{"compound": "a free-standing (111) film of 4 cation layers cut from brookite (Pbca) TiO2", "system": "indexed on a 9.2 × 5.4 × 5.1 Å cell, with 4 HF taken up on each face per 74 Å² cell", "method": "one-shot HSE06 on r2SCAN+rVV10 orbitals and geometries", "remark": "not checked against measurements; these methods wrongly put other TiO2 phases below rutile", "energy with respect to bulk rutile (P42/mnm) and gas-phase HF at 0 K [meV per cation]": -148.1, "parent-crystal energy referenced to the bulk P42/mnm rutile phase [meV per cation]": -42.7}